RuRhCa2O6 [No. 14] was studied in r²SCAN, where its me* equals 0.52 m0. HoTbTl2Se4 [No. 10] was studied in r2SCAN+rVV10, where its me* equals 0.85 m0. Within r2SCAN+rVV10, PmNdK2S4 [No. 10] is found to have a me* of 0.58 m0. Cs2LiGa3F12 [R-3m] was studied in r²SCAN, where its me* equals 0.56 m0. Within r²SCAN, RaLiPO4 [No. 159] is found to have a me* of 0.49 m0. UInS4 [No. 10] was studied in r2SCAN+rVV10, where its me* equals 26.00 m0. Nb3Ba2RbO10 [No. 123] was studied in r²SCAN, where its me* equals 0.46 m0. AgHgPO4 [Fdd2] was studied in r²SCAN, where its me* equals 0.49 m0.